Ho₃NdS₆ (space group P2₁/m, monoclinic) was studied in r2SCAN, where its formation energy equals -2.4 eV/atom. CaCo2Si2 (space group I4/mmm) was studied in r2SCAN, where its formation energy equals -0.5 eV/atom. Within r2SCAN, RhAg₃F₆ (space group C2/m, monoclinic) is found to have a formation energy of -1.5 eV/atom. Mn2Ru(CN)6 (space group P-31m) was studied in r2SCAN, where its formation energy equals 0.0 eV/atom. Within r²SCAN+U, σ-Ni2P2O7 (space group P21/c) is found to have a formation energy of -2.1 eV/atom. Within r²SCAN+rVV10, Mg(ClO₃)₂·2H₂O (space group P2₁/c, monoclinic) is found to have a formation energy of -0.9 eV/atom. Ga₂Ca₃O₆ (space group I4/mmm, tetragonal) was studied in r2SCAN, where its formation energy equals -2.7 eV/atom. Within r2SCAN, FeMg₂SrH₈ (space group P3̄m1, trigonal) is found to have a formation energy of -0.4 eV/atom.